Computed values

| formula | system | theory | remark | smallest lattice constant [Å] | length of the second-longest cell vector [Å] | max(a, b, c) [Å] | V/Z [Å^3] | maximum deviation of the atoms from their ideal crystallographic positions [Å] |
|---|---|---|---|---|---|---|---|---|
| anatase polymorph of TiO2 with 2 Y and 1 W incorporated substitutionally at Ti sites for every 16 formula units | lowest-energy configuration found, zero stress, space group P1 | r2SCAN+rVV10 | not checked against measurements | 3.774 | 3.845 | 10.028 | 36.37 | 0.68 |
| phosphorus-doped TiO2 (anatase) with titanium vacancies (Ti sites per 12 f.u.: 4 substituted, 1 empty) | lowest-energy configuration found, zero stress, space group P1 | r2SCAN+rVV10 | not checked against measurements; the anatase cell is partly reconstructed | 3.503 | 3.763 | 10.321 | 33.94 | 1.81 |
| 4H polytype of RbNbO3 | unstressed C2221 phase | r2SCAN+rVV10 | not checked against measurements; the 4H hexagonal cell's phonons weren't tested | 5.945 | 6.030 | 9.695 | 74.88 | 0.27 |